DFT results

MoSn3S8 (space group Pm)
functional: r2SCAN
density of states within about 0.4 eV of the Fermi level: 0.225 states/eV per atom

LuSbAs (space group C2, monoclinic), under uniaxial strain of +3% in the [010] direction
functional: PBEsol
density of states within about 0.4 eV of the Fermi level: 0.307 states/eV per atom
energy relative to the unstrained cell: 7.414 meV/atom
uniaxial stress, positive in tension: 3.610 GPa

Au₂O₃F (space group R3̄m, rhombohedral)
functional: PBEsol
remark: doubtful
density of states within about 0.4 eV of the Fermi level: 0.903 states/eV per atom

TiZr₂Zn (space group R3̄m, rhombohedral)
functional: PBE
density of states within about 0.4 eV of the Fermi level: 1.113 states/eV per atom
largest spin moment on one atom: 1.114 μB

ZrTi₅N₆ (space group C2/m, monoclinic), under uniaxial strain of +2.4% in the [100] direction
functional: revTPSS
density of states within about 0.4 eV of the Fermi level: 0.412 states/eV per atom

simple cubic elemental antimony, R3̄m starting geometry
functional: r²SCAN+D4
density of states within about 0.4 eV of the Fermi level: 0.455 states/eV per atom

HfMo2IrO8 (space group C2/m)
functional: RPBE
density of states within about 0.4 eV of the Fermi level: 0.324 states/eV per atom
spin polarisation near the Fermi level: 72.99 %
largest spin moment on one atom: 1.351 μB

Co₃NiSi₈ (space group C2/m, monoclinic), (001)-plane biaxial strain: -1%
functional: PBE
density of states within about 0.4 eV of the Fermi level: 0.262 states/eV per atom
energy relative to the unstrained cell: 2.250 meV/atom
mean in-plane stress, positive in tension: -2.735 GPa